{"compound": "gaseous MoCl5(thf)⁻", "system": "triplet, anion of: pentachloro(tetrahydrofuran)molybdenum", "method": "ωB97X-D3(BJ)", "Hirshfeld charge of the molybdenum atom [e]": 0.53, "lowest net atomic charge on Cl from Hirshfeld population analysis [e]": -0.37, "max. Hirshfeld charge on one Cl atom [e]": -0.25, "Hirshfeld charge on the oxolane ligand [e]": 0.07, "Hirshfeld spin population ρ_spin(Mo)": 1.63, "lowest integrated spin density on a single Cl atom (Hirshfeld partitioning)": 0.04}